| crystal | space group | case | method | remark | result |
|---|---|---|---|---|---|
| AsGa | - | oxygen–gallium complex (O$_{\mathrm{As}}$–Ga$_{\mathrm{As}}$), in its lowest form at each charge | HSE06 | - | ΔV$_{rel}$ (q = -1, E$_{F}$ = E$_{V}$) -10.8 Å3; charge-state -1 relaxation volume, Fermi level pinned to the conduction band edge -29.7 Å3; minimum dE_f/dε over defect orientations for biaxial tensile strain in the (001) plane, q = -1, E$_{F}$ at the VBM 41 meV/%; (dE_f/dε_∥)_max over orientations, (001) biaxial strain, tension positive, q = -1, E$_{F}$ = E$_{VBM}$ 87 meV/%; lowest slope of formation energy vs. tensile strain among defect orientations, uniaxial stress along [110], charge -1, Fermi level at the valence band maximum -19 meV/%; max ∂E$_{form}$/∂ε for [110] uniaxial stress, tension positive, maximum taken over orientations, charge state q = -1, ε$_{F}$ = VBM 62 meV/% |
| a-In–Ga–Zn–O with cation ratio In:Ga:Zn = 2:1:2 | - | Ga atom (bonded to 4 O; 2.49 Å from the defect) at interstitial H (charge +1; as a hydroxyl; nearest metals Ga at 2.5 Å, Ga at 2.5 Å, Zn at 2.6 Å, In at 2.7 Å and In at 2.7 Å) | r2SCAN | such values missed their lab check; a learned potential made the glass; includes a lasting rearrangement of the glass; the sign means little, as η is near 1 | ⁷¹Ga quadrupole coupling C_Q (eQV_zz/h) -9.9 MHz; quadrupolar asymmetry parameter η$_{Q}$ 0.99 |
| amorphous InGaZnO4 | - | H that isn't a hydroxyl's at an O vacancy holding one H (charge 0; with one electron trapped on metals) | LAK on r2SCAN geometries | not checked against measurements; a learned potential made the glass; such forms are almost never the stable ones; most sites may ionize in a larger cell; some sites aren't minima in HSE06; some sites ionize in HSE06; some sites have a separate and much higher structure than the next lower charge's | ⟨A$_{iso}$⟩ for ¹H over the 3 sites bonded to 2 In 72 MHz; isotropic ¹H hyperfine constant averaged over the 3 sites coordinated by 1 In and 1 Ga 70 MHz; isotropic ¹H hyperfine constant averaged over the 6 sites coordinated by 1 In and 1 Zn 56 MHz; ⟨A$_{iso}$⟩ for ¹H over the 6 sites bonded to 2 Zn 63 MHz |
| monoclinic HfO$_{2}$ | P2$_{1}$/c, #14 | fluorine–calcium complex (F$_{\mathrm{O}}$–Ca$_{\mathrm{Hf}}$), charge 0, spin 1/2, on the O site with 3 Hf at a mean 2.08 Å, about C1 symmetry, nucleus: Hf with 7 O at 2.02 to 2.34 Å, 2.04 Å from the atom with the most spin | HSE06 | this charge is never the stable one; the isotropic part lacks core polarization | ¹⁷⁷Hf A-tensor eigenvalue of smallest magnitude -24.8 MHz; intermediate-magnitude principal value of the ¹⁷⁷Hf hyperfine tensor -26.6 MHz; principal component of A(¹⁷⁷Hf) with the largest absolute value -28.9 MHz |
| Si$_{2}$Ti | Fddd, #70 | free-standing [100] nanowire (d = 1.57 nm), with a the shortest axis and c the longest, 66 atoms per repeat, as Ti22Si44, 300 K, current along the wire | r2SCAN | not checked against measurements; partly reconstructed from the ideal cut | ballistic conductance 10.6 G₀; specific ballistic conductance G$_{b}$/A 0.424 ×10¹⁵ S/m²; ballistic conductance per unit area relative to bulk 0.633; conductivity relative to bulk at the same constant relaxation time 0.307 |
| bare Al(111) | - | ordered monolayer of the sulfonic acid C8H18O3S (R-SO3H → RSO3* + ½ H2, R = octyl), 4.15 molecules per nm², 2 per cell | r2SCAN+rVV10 on rev-vdW-DF2 geometries | this kind of calculation missed its lab check; such changes were mostly too negative; a thicker slab binds a little more weakly | work function difference (coated minus uncoated) -0.93 eV |
| Ir(CH$_{2}$CHCH$_{2}$)(CO)$_{3}$* → Ir(CO)$_{3}$* + CH$_{2}$CHCH$_{2}$* on NH/Ir(211) (NH precoverage = 7.7 nm⁻²) | - | 1.82 nm² cell | rev-vdW-DF2 | this method missed its lab check on clean surfaces' barriers; an adsorbed state may be short-lived; it may split as it lands; the barrier may be far too high, as the path may not begin at the reactant's lowest pose | forward activation barrier from the adsorbed reactant 1.02 eV |
| gaseous NbI4 | - | name: niobium tetraiodide | G0W0@ωB97X-D3(BJ)//ωB97X-D3(BJ) | not checked against measurements | negative of the energy of occupied level 7 relative to vacuum, counted from the highest, degenerate levels grouped 11.3 eV; negative of the energy of occupied level 8 relative to vacuum, counted from the highest, degenerate levels grouped 11.5 eV; negative of the energy of occupied level 9 relative to vacuum, counted from the highest, degenerate levels grouped 12.0 eV; negative of the energy of occupied level 10 relative to vacuum, counted from the highest, degenerate levels grouped 20.9 eV; negative of the energy of occupied level 11 relative to vacuum, counted from the highest, degenerate levels grouped 21.3 eV |
| monoclinic ZrO2 | P21/c | Ti on Zr's site next to interstitial O, charge -1, spin 1/2, about C1 symmetry, nucleus: O with 3 Zr at 2.05 to 2.18 Å, 2.53 Å from the atom with the most spin | PBEsol on HSE06 geometries | this charge is never the stable one; the sign means little, as η is near 1 | ¹⁷O quadrupole coupling constant -0.70 MHz |
| cassiterite (SnO$_2$) | - | Sn-site Re, total spin moment of 0 μB in the +3 charge state and 1 μB in the +2 charge state | r2SCAN | one charge would lose its carrier to a band; such values missed their lab check | relaxation energy in charge state +3, from the equilibrium geometry of charge state +2 0.75 eV; Huang–Rhys S of the final charge state +3 after a vertical transition at the geometry of charge state +2 18; effective phonon energy ħΩ in charge state +3, along the +3/+2 configuration coordinate 32 meV; relaxation energy in charge state +2, from the equilibrium geometry of charge state +3 0.80 eV; Huang–Rhys S of the final charge state +2 after a vertical transition at the geometry of charge state +3 19; effective phonon energy ħΩ in charge state +2, along the +3/+2 configuration coordinate 33 meV |
| H at an O vacancy site in amorphous In Sn oxide with In and Sn in the atomic ratio 1:1 | - | mean over sites | HSE06 | a learned potential made the glass; not checked against measurements; leaves out levels buried in the valence band, so may be too shallow; some of its traps are shallow in r2SCAN, and may ionise in a larger cell | occupied defect Kohn–Sham eigenvalue relative to the CBM, charge -1 -0.54 eV |
| a-Si$_{3}$N$_{4}$ with NH$_{2}$ and NH (reconstructed) + 3.4 HF nm⁻² | - | recoil ejection of SiF(NH2) from the surface, kick along the outward normal to the group SiF(NH2) as a whole, which has 2 Si-N bonds to the surface and whose Si lies 2.02 Å below the highest atom, 1.16 nm² cell at 0 K | HSE06 on r2SCAN geometries | not checked against measurements; a learned potential made the glass | frozen-geometry removal energy E$_{rem}$ of neutral SiF(NH$_{2}$) 8.52 eV |
| wurtzite ZnO | P63mc | Li on Zn's site next to Mg on Zn's site, charge 0, spin 1/2, about Cs symmetry, nucleus: Zn with 4 O at 1.93 to 2.02 Å, 2.02 Å from the atom with the most spin | HSE06 | - | ⁶⁷Zn electric quadrupole coupling e²qQ/h 17.5 MHz; electric field gradient asymmetry parameter 0.06; atomic spin population (Voronoi partitioning) 0.009 electrons; PAW-sphere s spin population of the atom -0.005 electrons; PAW-sphere p spin population of the atom -0.006 electrons; atomic d spin population ρ$_{d}$ (PAW sphere) 0.022 electrons |
| α-Al$_{2}$O$_{3}$ | - | lanthanum–chlorine complex (La$_{\mathrm{Al}}$–Cl$_{\mathrm{O}}$), charge 0, spin 1/2, about C1 symmetry, nucleus: Cl with 3 Al at 2.13 to 2.25 Å and 1 La at 2.61 Å, part of the defect, 2.61 Å from the atom with the most spin | r2SCAN on HSE06 geometries | this charge is never the stable one; the isotropic part lacks core polarization; in a test radical the isotropic part was over 25% off the all-electron value | Fermi contact term for ³⁵Cl 0.62 MHz; anisotropic ³⁵Cl hyperfine parameter b (A∥ = a + 2b) -0.31 MHz |
| GaN | - | vacancy–manganese complex (Va$_{\mathrm{N}}$–Mn$_{\mathrm{Ga}}$), charge +3, spin 2, about Cs symmetry, nucleus: Mn with 3 N at 1.88 to 1.91 Å, part of the defect and with the most spin | DD-PBE0 on HSE06 geometries | not checked against measurements | C$_{Q}$(⁵⁵Mn) -108 MHz |
| (101) surface of α-cristobalite SiO$_{2}$ with 4.9 Q³ silanols/nm² | - | band of the Si-O stretch of OH bonded to Si (mixed with the bend of OH bonded to Si; motion of the slab's own bonds; the lower in wavenumber of 2 such; 2 modes per cell) at the reacting site before the step O-SiMe3* + SiH2Cl2 → O-SiH2Cl* + SiMe3Cl (earlier: SiMe3(NMe2) binds at O-H and loses NMe2 as HNMe2), 1.6 nm² cell | r2SCAN+rVV10 | not checked against measurements | infrared intensity per cell for polarization perpendicular to the surface 200 km/mol |
| ordered PbZr$_{0.5}$Ti$_{0.5}$O$_{3}$ | R3m, #160 | zirconium-site lithium (Li$_{\mathrm{Zr}}$) | HSE06 | a lower state may be missing; the host's gap is unsure | transition level (+3/+1) above E$_{v}$ 0.36 eV; transition level (+3/+1) below E$_{c}$ 3.56 eV |
| SiHF/Pt(111) | - | - | rev-vdW-DF2 | - | q$_{ads}$ (Bader) 1.01 e; work function change upon adsorption at one adsorbate per 1.29 nm² -0.02 eV; highest harmonic wavenumber of the adsorbate 2123 1/cm |
| dissociation of adsorbed CH$_{3}$OH into CH$_{3}$O* and H* on Ru(10$\bar{1}$5) bearing 1.2 2,4-dimethylpentadienyl per nm² | - | 1.69 nm² cell, dmpd: 2,4-dimethylpentadienyl | harmonic transition-state theory on optB88-vdW//rev-vdW-DF2 | the same calculation in rev-vdW-DF2 missed its lab check on clean surfaces' barriers; any barrier to entering the layer is left out | decadic logarithm of the reactive sticking coefficient at 300 °C in the absence of blocking by the layer 0.0 |
| dissociation of adsorbed MoO$_{2}$Br$_{2}$ into adsorbed MoOBr$_{2}$ and O on the Mo-covered, Si-terminated Mo$_{3}$Si(110) surface (17.7 Mo nm⁻²) | - | 1.35 nm² cell | harmonic transition-state theory on optB88-vdW//rev-vdW-DF2 | the same calculation in rev-vdW-DF2 missed its lab check on clean surfaces' barriers; it may split as it lands; the barrier may be too high, as the path starts above the reactants' lowest state; may be too fast, as any rise to the separated fragments isn't counted | log10(k$_{f}$/s⁻¹) at 200 °C 7.6; log10(k$_{f}$/s⁻¹) at 300 °C 8.4; log10(k$_{f}$/s⁻¹) at 400 °C 9.0 |
| AlN | - | zirconium–yttrium complex (Zr$_{\mathrm{Al}}$–Y$_{\mathrm{Al}}$), charge -1, spin 1, about Cs symmetry, nucleus: Al with 4 N at 1.86 to 1.94 Å, 3.31 Å from the atom with the most spin | PBEsol on HSE06 geometries | sensitive to the k-mesh; the isotropic part lacks core polarization | a$_{iso}$(²⁷Al) 6.13 MHz; ²⁷Al anisotropic hyperfine constant b (A∥ = a + 2b) 0.34 MHz |
| surface reaction CNH$_{2}$* → CNH* + H* over η2-CuAl(001) (Al/Cu termination, b < c < a setting) | - | - | rev-vdW-DF2 | - | nitrogen-hydrogen distance in the activated complex (bond being broken) 1.37 Å; rigid-slab imaginary frequency at the first-order saddle point, given as a positive number 1270 1/cm; net Bader charge of the adsorbate at the transition state -1.82 e; change in forward activation energy on including zero-point energy -0.20 eV |
| In-Zn-O in the amorphous phase (In:Zn at. ratio 2:1) | - | Zn atom (bonded to 4 O; 2.86 Å from the defect) at interstitial H (charge -1; as H on metal; nearest metals In at 1.8 Å, In at 1.9 Å, Zn at 2.9 Å, In at 3.0 Å and In at 3.2 Å) | r2SCAN | not checked against measurements; a learned potential made the glass; usually not the lowest form at this charge; without the cell's charged background, about 0.2 eV higher per unit of positive charge; with the core hole its sign may differ | initial-state chemical shift of the Zn 1s binding energy from its mean in the defect-free film 0.20 eV; Zn 1s binding energy shift in the initial-state approximation, relative to the same atom without the defect 0.03 eV |
| individual Nb adatom on the (100) face of niobium | - | - | r2SCAN+rVV10 | this method missed its lab check on barriers | minimum activation energy for surface diffusion by hopping 0.827 eV |
| Zr_Ru substitutional defect in amorphous Ru$_{46}$W$_{28}$N$_{26}$ | - | mean over sites | r2SCAN | a learned potential made the glass | q$_{Bader}$(Zr) 1.70 e; Bader volume of Zr 11.9 Å3; atomic magnetic moment of Zr 0 Bohr magnetons; nearest-neighbor distance of Zr 2.11 Å |
| Ga-Zn-O in the amorphous phase (Ga:Zn at. ratio 1:1) | - | random O atom, defect-free | r2SCAN with half a core hole | such values missed their lab check; a learned potential made the glass | 1σ(E$_{centroid}$) for O K-edge XAS over 64 sites 0.24 eV; mean O K-edge absorption centroid energy of the 27 O atoms bonded to 2 Ga and 1 Zn (window 528–548 eV, broadening 1 eV, energy scale calibrated to the measured peak of ZnO) 539.20 eV; mean O K-edge absorption centroid energy of the 5 O atoms bonded to 2 Ga and 2 Zn (window 528–548 eV, broadening 1 eV, energy scale calibrated to the measured peak of ZnO) 539.16 eV; centroid of the O K-edge X-ray absorption spectrum between 528 and 548 eV, broadened by 1 eV, aligned to the experimental peak of ZnO and averaged over the 5 sites where O is coordinated by 3 Ga 539.22 eV; mean O K-edge absorption centroid energy of the 12 O atoms bonded to 1 Ga and 2 Zn (window 528–548 eV, broadening 1 eV, energy scale calibrated to the measured peak of ZnO) 539.01 eV; mean O K-edge absorption centroid energy of the 12 O atoms bonded to 1 Ga and 3 Zn (window 528–548 eV, broadening 1 eV, energy scale calibrated to the measured peak of ZnO) 538.90 eV |
| HfZrO4 | Pc | Ti on Hf's site next to interstitial H, polar orthorhombic phase, Hf and Zr in alternate (001) planes, charge -3, spin 1, about C1 symmetry, nucleus: Ti with 7 O at 2.18 to 2.42 Å, part of the defect and with the most spin | DD-PBE0 on HSE06 geometries | not checked against measurements | e²qQ/h of ⁴⁷Ti -25.3 MHz |
| InP | P6$_{3}$mc, #186 | wurtzite structure, in tension along [2-1-10], other stresses relaxed | r2SCAN | - | ε$_{trans}$ along [0001] at ε$_{axial}$ = +15% -3.0 %; ε$_{trans}$ along [0001] at ε$_{axial}$ = +17.5% -3.8 %; ε$_{trans}$ along [0001] at ε$_{axial}$ = +20% -4.5 %; ε$_{trans}$ along [0001] at ε$_{axial}$ = +22.5% -5.2 %; ε$_{trans}$ along [0001] at ε$_{axial}$ = +25% -6.1 %; ε$_{trans}$ along [0001] at ε$_{axial}$ = +27.5% -7.0 % |
| otherwise H-covered diamond(001)-2×1 | - | reaction Br* + H* → HBr(g) (recombinative desorption) at the two atoms of one dimer (C-Br and C-H), 1.01 nm² cell | rev-vdW-DF2//r2SCAN+rVV10 | not checked against measurements; the surface rearranged as it relaxed | net reaction energy to the desorbed, separated products 3.06 eV |
| tetragonal BaTiO3 | P4mm | Ag on Ti's site | DD-RSH-CAM | the perfect host is probably unstable at 0 K; this charge state isn't settled | d$_{min}$(Ag–O), q = +1 1.93 Å; off-center displacement of Ag (charge state +1) 0.21 Å; d$_{min}$(Ag–O), q = 0 2.00 Å; off-center displacement of Ag (charge state 0) 0.12 Å; d$_{min}$(Ag–O), q = -1 2.00 Å; off-center displacement of Ag (charge state -1) 0.13 Å |
| 3C-CSi | - | vacant carbon site (Va$_{\mathrm{C}}$), net spin 0 μB at charge +2 and 1 μB at charge +1 | HSE06 | such barriers missed their lab check, and real ones can be far lower | classical hole capture barrier at charge +1 from the configuration coordinate diagram 0.53 eV |
| dissociation step *CH$_{3}$C(C)(CH$_{3}$)NH$_{2}$ → *CH$_{3}$C(C)CH$_{3}$ + *NH$_{2}$ on the (110) facet of W | - | - | rev-vdW-DF2 | - | carbon-nitrogen distance in the activated complex (bond being broken) 1.96 Å; rigid-slab imaginary frequency at the first-order saddle point, given as a positive number 453 1/cm; net Bader charge of the adsorbate at the transition state -1.07 e; change in forward activation energy on including zero-point energy -0.11 eV |